Computed values

Compound & Space group & System & Theory & Density of states within about 0.4 eV of the Fermi level [states/eV per atom] \\
\hline
ZnRu$_{4}$Ti$_{5}$ & P4/mmm & neutral point defect $\mathrm{Vac_{Ti}}$ (site 1 of 3), 40-atom simulation cell & PBEsol & 0.469 \\
NbWS3Se & - & neutral Se-on-S antisite (site 2 of 3) in a sheet, 36-atom cell & PBEsol & 0.466 \\
AlZn$_{3}$Pt$_{4}$La$_{2}$ & P$\bar{4}$m2 & neutral point defect $\mathrm{La_{Pt}}$ (site 2 of 3), 30-atom simulation cell & r2SCAN+SOC & 0.588 \\
NiAs-type TiSe & P63/mmc & Mg substituting for Ti, 1 in 18 & PBEsol & 0.659 \\